Simulation summary

At the r2SCAN molecular dynamics level, the recoil ejection of Al from the surface of pristine Al(111) after an uptake of 10.9 O atoms nm⁻² (kick along the outward normal to the Al atom, which has 9 Al-Al and 3 Al-O bonds to the surface and lies 0.68 Å below the highest atom, 0.83 nm² cell at 0 K, one trajectory after a recoil of 9.519 eV) shows a restoring force on Al at 6.62 fs of 1.27 eV/Å, a restoring force on Al at 13.46 fs of 0.64 eV/Å, a restoring force on Al at 19.24 fs of 1.50 eV/Å, a restoring force on Al at 26.53 fs of 4.47 eV/Å, a restoring force on Al at 33.54 fs of 2.93 eV/Å and a restoring force on Al at 43.32 fs of 2.43 eV/Å.
At the LDA level, the antipolar Pbca phase of Hf0.5Zr0.5O2 with Ba substituted on 6.25% of the cation sites and 3.12% of the O sites vacant for charge compensation (clamped to the polar phase's (001) plane at 0% biaxial strain, in its own lowest orientation, one quasi-random Hf15Zr15Ba2O62 cell) (remark: not checked against measurements) shows a total energy relative to the ferroelectric orthorhombic (Pca2_1) film of -22.8 meV per formula unit.
At the PW6B95-D3(BJ)//ωB97X-D3(BJ) level, an intermediate formed when VOCl3 undergoes gas-phase ligand exchange with AlH(CH3)2 to yield VH(O)Cl2 and Al(CH3)2Cl (singlet, with both the old and the new bonds, off the path) (remark: not checked against measurements) shows an enthalpy relative to the separated reactants at 298 K of -106.0 kJ mol⁻¹.
At the RPBE level, a single Au atom adsorbed at a close-packed step of Ta(110) (remark: the same calculation in r2SCAN+rVV10 missed its lab check on barriers) shows an upper-terrace diffusion barrier (hopping) of 0.349 eV, a hopping activation energy along the base of the step of 0.348 eV, an interlayer hopping barrier E_a, upper step edge → lower terrace of 0.279 eV, an Ehrlich–Schwoebel barrier for hopping (step-descent saddle energy minus terrace saddle energy) of 0.094 eV, a downhill exchange barrier at the step, from the upper edge of 0.994 eV and an E_ES (exchange), descent saddle relative to terrace saddle of 0.810 eV.
At the DD-PBE0 on r2SCAN geometries level, an extra Mo atom in amorphous GeSe (Fermi level at mid-gap) (remark: not checked against measurements; a learned potential made the glass; no lower charge was tried) shows a preferred charge state of 0.00 e.
According to r2SCAN+rVV10, the PtSSe/ZrS2 heterobilayer (PtSSe on top, ordered S-Pt-Se from the bottom) at the midpoint between the AbC AbC and AbC BcA stackings (sites lettered from the bottom, anions in capitals, strained to a common lattice) (remark: not checked against measurements) has an E_rel (reference: AbC AbC stacking) of 30.35 meV per unit cell, a vertical separation between the closest atomic planes of neighboring layers of 3.088 Å and an out-of-plane potential difference (top minus bottom, in vacuum) of 709.9 mV.
At the LAK on r2SCAN geometries level, an O atom (of a hydroxyl; neighbours Zn at 1.97 Å (which has 4 O), Zn at 2.09 Å (4 O), Zn at 2.22 Å (5 O); H at 0.993 Å; 0.99 Å from the defect) at interstitial H (charge +1; as a hydroxyl; nearest metals Zn at 2.3 Å, Zn at 2.4 Å, Zn at 2.5 Å, Zn at 2.5 Å and Zn at 2.8 Å) in amorphous In-Zn-O with In:Zn = 1:5 (remark: such values missed their lab check; a learned potential made the glass) shows a ¹⁷O quadrupolar coupling constant C_Q of -4.15 MHz and a η (EFG) of 0.44.
According to HSE06 on r2SCAN+rVV10 geometries, the ZrSSe-on-GaSe bilayer, AbbA CaB stacked, with the ZrSSe layer ordered Se-Zr-S upward (sites lettered from the bottom, anions in capitals, strained to a common lattice) (remark: not checked against measurements) has a valence band maximum with respect to the top-side vacuum level, at 0.18 of the Γ→K distance of -6.120 eV, a wavefunction weight on layer 1 from the bottom at the valence band edge E_v of 88 %, a wavefunction weight on layer 2 from the bottom at the valence band edge E_v of 12 %, a CB edge position (M point) vs. top vacuum level of -4.949 eV, a layer-resolved CBM weight (layer 1, numbered bottom to top) of 0.00 % and a layer-resolved CBM weight (layer 2, numbered bottom to top) of 100 %.
According to r2SCAN+rVV10, antipolar orthorhombic Pbca Hf0.5Zr0.5O2 (clamped to the polar phase's (101) plane at -3% biaxial strain, in its own lowest orientation, one quasi-random Hf16Zr16O64 cell) has a volume per cation site of 32.24 Å3 and a half the trace of the in-plane stress tensor (tensile positive) of -11.9 GPa.
According to PBEsol ΔSCF on r2SCAN geometries, a complex of a Sc substitutional on Al and a Li substitutional on Al (Sc(Al)–Li(Al)) in AlN (aluminum nitride) (charge -2, atom: Sc with 5 N at 1.96 to 2.85 Å, part of the defect) (remark: such values missed their lab check, which had only other elements) has a Sc 2p core-level shift with respect to Sc_Al in the 0 charge state of -1.25 eV.
According to r2SCAN with HSE06 band edges, an As substitutional on O (As(O)) in α-quartz GeO2 in P3121 (in the growth that favours it most, with chemical potentials relative to the elements of -0.07 eV for As and -2.62 eV for O) (remark: not converged with the cell's size; an unsure finite-size correction; not checked against measurements) has a formation energy (charge +5, Fermi level at VBM) of -8.51 eV.
According to RPBE//rev-vdW-DF2, (CH3)3CNH2* → CH3C(CH2)(CH3)NH2* + H* on ethylbenzene-precovered Ru(0001) (1.3 molecules/nm²) (1.59 nm² cell, PhEt: ethylbenzene) (remark: any barrier to entering the layer is left out) has a transition-state energy relative to the gas-phase reactant of 1.10 eV.
At the BEEF-vdW on rev-vdW-DF2 geometries level, an ordered monolayer of the carboxylic acid C13H10O2 (R-COOH → RCOO* + H*, R = biphenyl-4-yl, H* on a surface anion) on HfO2(001) (monoclinic, clean surface) (3.79 molecules per nm², 2 per cell) (remark: this kind of calculation missed its lab check; such changes were mostly too negative; the surface may rebuild to a lower form; includes a rearrangement of the surface) shows a WF shift vs. uncoated substrate (flat-band vacuum-level step) of -2.38 eV.
At the PBEsol level, the band of the C-C stretch of CH3 bonded to C (one mode per cell) at the reacting site after the step O-H* + ZnEt2 → O-ZnEt* + C2H6 on amorphous InGaZnO4 surface model (OH coverage = 6.9 nm⁻²) (1.2 nm² cell) (remark: such values missed their lab check in r2SCAN+rVV10; one small patch, and a learned potential made the glass; the product may have lower forms) shows a harmonic frequency ω of 1015 cm⁻¹.
According to r2SCAN+rVV10, one F atom on free-standing graphene with a divacancy rebuilt as three pentagons and three heptagons (where it lands) has a perpendicular distance to the sheet mid-plane of 1.65 Å, a Bader charge q on the F atom of -0.61 e, a PAW-sphere magnetic moment of F of 0.00 μ_B, a shortest guest–sheet F–C distance of 1.45 Å, a maximum displacement magnitude u_max among sheet atoms of 0.34 Å and a total magnetic moment of 0.00 μ_B.
At the r2SCAN level, a complex of H in an interstitial position and a Ti substitutional on Si (H(i)–Ti(Si)) in β-Si3N4 in P63/m (net spin 0 μB at charge +1 and 1 μB at charge 0, in a metastable form at charge 0) (remark: such values missed their lab check) shows a photoluminescence linewidth at 0 K for recombination of a conduction-band electron with the defect in charge state +1 of 0.56 eV and a full width at half maximum of the emission band at 0 K for hole capture at charge 0 of 0.57 eV.